{"formula": "orthorhombic Ga3Y4Ge", "sg": "Pmm2, no. 25", "xc": "r²SCAN", "atomic volume [A^3/atom]": 23.5}
{"formula": "GaSi2As", "sg": "I-42d", "xc": "r2SCAN+rVV10", "atomic volume [A^3/atom]": 21.3}
{"formula": "trigonal Sc2MgS3", "sg": "P-3m1, no. 164", "xc": "r²SCAN", "atomic volume [A^3/atom]": 17.7}
{"formula": "cubic PbSr6O8", "sg": "Fm-3m, no. 225", "xc": "HSE06", "atomic volume [A^3/atom]": 17.6}
{"formula": "KTlO2", "sg": "R-3m", "xc": "r2SCAN+rVV10", "atomic volume [A^3/atom]": 15.5}
{"formula": "triclinic Ca2Na2Si5O13", "sg": "P-1, no. 2", "xc": "r²SCAN", "atomic volume [A^3/atom]": 12.6}
{"formula": "hexagonal Pb3Hf2Sc3", "sg": "P6_3/mcm, no. 193", "xc": "r²SCAN", "atomic volume [A^3/atom]": 23.6}
{"formula": "orthorhombic CdAg2GeSe4", "sg": "Pna2_1, no. 33", "xc": "HSE06", "atomic volume [A^3/atom]": 26.8}